Simulation summary

FeNbB4 (P6/mmm), Ru(Fe) center, on 1 of 4 sublattice sites by DFT (PBEsol) -> density of states N(E) averaged over approximately E_F ± 0.4 eV 0.375 states/eV per atom
Pt7CaSr2Si2 (C2/m), Vac(Sr)^× center, simulation box of 36 atoms by hybrid DFT (HSE06) -> density of states N(E) averaged over approximately E_F ± 0.4 eV 0.270 states/eV per atom
SnRe3S4Te4 (R3m), Sn(Te)^× center (next to 2 Re and 1 Sn), simulation box of 24 atoms by DFT (LDA) -> density of states N(E) averaged over approximately E_F ± 0.4 eV 0.428 states/eV per atom
Al3Cu2Ag3 (R3m), Hg(Al) center (next to 9 Al and 3 Cu), on 1 of 12 sublattice sites by DFT (PBEsol) -> density of states N(E) averaged over approximately E_F ± 0.4 eV 0.281 states/eV per atom
padmaite (BiPdSe), Ni(Pd) center, on 1 of 8 sublattice sites by hybrid DFT (HSE06) -> density of states N(E) averaged over approximately E_F ± 0.4 eV 0.343 states/eV per atom
GaV5Ge2 (C2/c), Ge(V)^× center (6-fold site), simulation box of 32 atoms by hybrid DFT (HSE06) -> density of states N(E) averaged over approximately E_F ± 0.4 eV 0.535 states/eV per atom
Al7NiRu6 (R-3), Sn(Al) center (next to 2 Ni and 6 Ru), on 1 of 14 sublattice sites by DFT (r2SCAN) -> density of states N(E) averaged over approximately E_F ± 0.4 eV 0.612 states/eV per atom
GaInNb4B2 (P-6m2), Pb(In) center, on 1 of 4 sublattice sites by DFT (PBEsol) -> density of states N(E) averaged over approximately E_F ± 0.4 eV 0.335 states/eV per atom